[PBEsol] hexagonal chromium disilicide (CrSi2) [P6422, No. 181], ε_[0001] = +2.4%, uniaxial: hole mass (harmonic mean over directions) = 1.106 m_e, energy relative to the unstrained cell = 7.479 meV/atom, uniaxial stress, positive in tension = 8.489 GPa [experiment: unstrained CrSi2 (C40, P6222): hole mass 5 m_e (density-of-states, approximate)]
[rev-vdW-DF2] WMoSe2Te2 [P3m1], +1.5% uniaxial strain along [11-20]: hole mass (harmonic mean over directions) = 1.074 m_e, energy relative to the unstrained cell = 2.182 meV/atom, uniaxial stress, positive in tension = 2.048 GPa
[revPBE] PbAl2Te4 [I422]: hole mass (harmonic mean over directions) = 0.588 m_e
[PBE] cubic potassium hexabromoselenate (K2SeBr6) [Fm-3m, No. 225], ε_[110] = -0.5%, uniaxial (remark: doubtful): hole mass (harmonic mean over directions) = 1.163 m_e